Simulation summary

Na5H4F (space group R-3m), neutral Na interstitial, 30-atom cell
functional: DFT-PBEsol
calculated gap between filled and empty levels: 0.000 eV